Calculated properties

crystal; symmetry; system; functional; result
ZrTiSi; I4/mmm; -; r²SCAN+SOC; volume 17.6 Å3/atom
ZrGeO4; I41/a; -; WC; calculated Eg 3.83 eV
(10-10) Sc3CoGa3Sn2 surface; P-62m; film thickness 12.0 Å; PBEsol; surface energy 1.02 J/m²
ScPt3Al2; P63/mmc; (10-10) surface, 3.7 Å film; r²SCAN; workfunction 4.48 eV
Zn3Sb2O6; P21/c; -; PBEsol; "VRH shear modulus G 17.73 GPa; Hill Young's modulus EH 41.96 GPa; highest Γ-point phonon frequency of the simulation cell 697.5 cm^-1; polycrystalline Poisson's ratio ν (Hill average) 0.184; aggregate compressional wave velocity VP 2.980 km/s; isotropic aggregate VS 1.855 km/s"
Ge; I4/mmm; -; PBEsol; near-Fermi-level density of states (DOS, window half-width ≈ 0.4 eV) 0.444 states/eV per atom
Cs4RuO4; C2/m; (010) surface, 6.6 Å film; LDA; largest local spin magnetic moment μ_spin 1.182 Bohr magnetons
Ge3N4; I41/amd; Bi-on-Ge substitution (BiGe) (4-fold site), 1 in every 12 substituted; vdW-DF2; substitutional energy 2.78 eV
Sr2MgAu; P4/mmm; -; PBEsol; calculated Eg 0.00 eV
TiTa2Si2; P4/mbm; Sb-on-Si substitution (SbSi), 1 in every 12 substituted; AM05; near-Fermi-level density of states (DOS, window half-width ≈ 0.4 eV) 0.445 states/eV per atom
W; -; Zr substitutional (ZrW), 1 in every 32 substituted; OFR2; near-Fermi-level density of states (DOS, window half-width ≈ 0.4 eV) 0.449 states/eV per atom
Sr2Pt4CuAl3; P-4m2; neutral vacant Al site (VAl) (4-fold site), simulation box of 30 atoms; LDA; near-Fermi-level density of states (DOS, window half-width ≈ 0.4 eV) 0.411 states/eV per atom